Calculated properties

| Formula | Space group | Method | Remark | Result |
|---|---|---|---|---|
| Pt5SSe4Te5 | P3m1 | LDA | doubtful: it includes the strain energy of another functional's geometry | ΔH_f -0.29 eV per atom |
| MnPt2 | I41/amd | PBEsol | - | DOS within ~0.4 eV of E_F 0.677 states/eV per atom; maximum atom-resolved spin moment 3.593 μB |